Formula	Symmetry	System	Functional	Remark	Ionisation energy [eV]
ScSbSe3	R3m	sheet, 1 layer	r2SCAN+D3(BJ)	doubtful	6.52
Cu2HgGeS3Se	Cm	(010) surface, 7.8 Å film	HSE06	-	6.40
(010) As2Ga3P surface	Cc, monoclinic	d_slab = 17.8 Å	rSCAN	-	5.32
AgFO	-	film, in (010) orientation,, thickness: approx. 10 Å, indexing: ordered cell	HSE06	doubtful: this k-mesh is coarse for a metal	6.35